optB86b-vdW gives Pd2TeSe3 (Pc) (-1.5% biaxial strain in the (001) plane) a density of states within about 0.4 eV of the Fermi energy of 0.565 states/eV per atom.
PET-OMat-S (machine-learned potential) predicts that DyNi2Si2 (I4/mmm) has an atomic volume of 15 Å³/atom.
PET-MAD-S 1.6+D3(BJ) (machine-learned potential) predicts that orthorhombic Pb$_{2}$Cd$_{3}$S$_{4}$Se (Imm2) (+0.75% biaxial strain in the (001) plane) has an atomic volume of 29 Å³/atom.
PBEsol predicts that rhombohedral VTiCN (R3m) (+2% uniaxial strain along [1-100]) has a unit-cell edge length a of 2.987 Å, a unit-cell edge length c of 14.43 Å, a calculated density of 5.647 g/cm^3, a mean nearest-neighbor separation of 2.072 Å, a shortest bond length from Ti to its first coordination sphere of 2.101 Å and a longest Ti bond length in the first coordination shell of 2.134 Å.